According to rev-vdW-DF2, the reaction SiClF₂* → SiF₂* + Cl* on Ru/Si-terminated CsCl-type RuSi(110) has a breaking Si-Cl bond distance at the TS of 2.77 Å, a rigid-slab imaginary frequency at the first-order saddle point, given as a positive number of 89 1/cm, a transition-state net Bader charge of the adsorbate of -0.20 e and a change in forward activation energy on including zero-point energy of -0.02 eV.
At the rev-vdW-DF2 level, the band of the umbrella of SiH3 bonded to Si (one mode per cell) at the reacting site after the step SiH3Cl(g) → SiH3* + Cl* (at two bonded surface atoms (bare Si and bare Si)) on otherwise H-terminated Si(110) (supercell cross-section 1.3 nm²) (remark: not checked against measurements; the product may have lower forms) shows an infrared intensity I⊥ (per cell, field perpendicular to the surface plane) of 87 km/mol.
At the DD-PBE0 on r2SCAN geometries level, Cu_i in amorphous La₂Si₂O₇ (electron chemical potential at midgap) (remark: not checked against measurements; a learned potential made the glass) shows a most stable charge state of 1 e.
At the transition-state theory on r2SCAN+rVV10 level, one Xe atom in amorphous SiO2 of low density (at one cell's bottleneck, in a ring of 9 Si and 9 O atoms, centred 2.56 Å from the nearest atom of the undisturbed glass, closest contact Xe to O 2.98 Å) (remark: not checked against measurements; the glass is a bond-switching model; may hold only below about 10^4 Pa; uncertain by an order of magnitude or more; a real film may be far more permeable) shows a log₁₀[P/(mol m⁻¹ s⁻¹ Pa⁻¹)] (that cell, dilute gas, 25 °C) of -21.7.
According to RPBE//r2SCAN+rVV10, the reaction Al(NMe2)3* → Al vacancy + Al(NMe2)3(g) at a top Al atom (originally bonded to 3 O and 3 F) on α-Al₂O₃(0001) slab with a fluorinated surface holding 15.3 F per nm² (1.37 nm^2 surface supercell) (remark: not checked against measurements; the last uptake includes an O atom's return to its site) has a desorption energy of the volatile etch product of -1.10 eV.
At the PBEsol ΔSCF on r2SCAN+rVV10 geometries level, a surface N atom (bonded to H and 3 Ga; level with the adsorbate-free surface's top heavy atom) beside reacted HBr (split into Br (on Ga) and H (on N)) on bare GaN(101̄0) surface (adsorbed at a surface density of 1.01 × 10¹⁴ per cm²) (remark: its lab check passed, but had no case like this; other products may be lower) shows a BE(N 1s) relative to E_vac of the surface prior to adsorption (single-line experimental calibration) of 402.84 eV and a N 1s BE shift from the substrate signal of 0.76 eV.
According to rev-vdW-DF2, Ir(111) with adsorbed SiCl₄ and no other surface species or termination layer (molecular adsorbate, areal density 0.98 nm⁻²) (remark: the same calculation in r2SCAN+rVV10 missed its lab check; at best metastable, as a reacted form is lower in r2SCAN+rVV10) has an adsorption energy (negative if bound) of -0.91 eV.
According to LAK with a full core hole on r2SCAN geometries, an O atom (of a hydroxyl; neighbours In at 2.28 Å (which has 6 O), In at 2.30 Å (6 O), In at 2.31 Å (6 O); H at 0.977 Å; 0.98 Å from the defect) at interstitial H (charge +1; as a hydroxyl; nearest metals In at 2.6 Å, Zn at 2.7 Å, In at 2.7 Å, Ga at 2.7 Å and In at 2.8 Å) in amorphous In-Ga-Zn oxide (In:Ga:Zn = 3:1:1) (1 eV broadening, energy scale calibrated to ZnO's measured peak) (remark: such values missed their lab check; a learned potential made the glass) has an onset energy of the oxygen K-edge NEXAFS spectrum at the 0.25 Mb level of 533.47 eV, a normalized first moment of the O K-edge XAS spectrum over 528–548 eV of 539.07 eV, an O K-edge NEXAFS peak position (1st of 2) of 535.4 eV and an O K-edge XAS peak position (peak 2 of 2) of 539.0 eV.
At the scalar-relativistic r2SCAN level, an isolated pair of neutral Kr and Pb atoms (lowest electronic state found, spin-unrestricted) shows a ⟨S^2⟩ at 0.35 Å separation of 2.01, a ⟨S^2⟩ at 0.4 Å separation of 2.01, a ⟨S^2⟩ at 0.45 Å separation of 6.01, a ⟨S^2⟩ at 0.5 Å separation of 6.01, a ⟨S^2⟩ at 0.6 Å separation of 6.01 and a ⟨S^2⟩ at 0.7 Å separation of 2.03.
According to a collision-limit estimate on PBE0-D3(BJ), the gas-phase reaction Mo(OH)6 → Mo(OH)5 + OH (remark: not checked against measurements) has an upper-limit estimate of log10(k∞ / s⁻¹) at T = 200 °C of -3.1, an upper-limit estimate of log10(k∞ / s⁻¹) at T = 300 °C of 0.8 and an upper-limit estimate of log10(k∞ / s⁻¹) at T = 400 °C of 3.5.
According to ωB97M-V/SMD//B3LYP-D4 with no outer waters, the aqueous equilibrium [Ni(H2O)6]²⁺ + C10H12N2O8⁴⁻ ⇌ [Ni(C10H12N2O8)(H2O)]²⁻ + 5 H2O (ligand, in any protonation state: ethylenediaminetetraacetate) (remark: this method missed its lab check; the method's mean absolute error on like measurements is 8.1 log units; a species may have a lower form) has a log10 of the complex formation constant at 25 °C of 45.2 and a standard Gibbs free energy change for the reaction at 25 °C of -258.0 kJ/mol.
At the r2SCAN ΔSCF on r2SCAN+rVV10 geometries level, a surface Zr atom (bonded to 6 O, and to N of the adsorbate; 1.2 Å below the adsorbate-free surface's top heavy atom) beside the adsorbed product of the step O-Zr(NEtMe)3* + H2O → O-Zr(NEtMe)2(OH)* + HNEtMe (earlier: Zr(NEtMe)4 binds at O-H and loses NEtMe as HNEtMe) on hydroxylated monoclinic ZrO₂(1̄11) surface (4.5 bridging OH/nm²) (adsorbed at a surface density of 0.75 × 10¹⁴ per cm²) (remark: its lab check passed, but had no case like this; the product may have lower forms; less sure for a transition metal in a compound) shows a Zr 3d5/2 BE shift from the substrate signal of 0.17 eV, an initial-state part of BE(Zr 3d5/2) − BE(substrate Zr 3d5/2) of 0.20 eV and a core-hole screening contribution to the Zr 3d5/2 BE shift relative to the substrate signal of -0.03 eV.